We ran RPBE on the fluorite CoSi2 Σ17 (1 -5 5)/(-7 -1 1) asymmetric 61.9° grain boundary doped with interstitial carbon (MLIP stability rank 56/107 (rank 1 most stable), solute coverage 0.99 atoms/nm²) (remark: not checked against measurements; may depend on the cell's size) and found that its segregation energy from its most stable site in bulk CoSi2 (negative if bound) is 0.55 eV.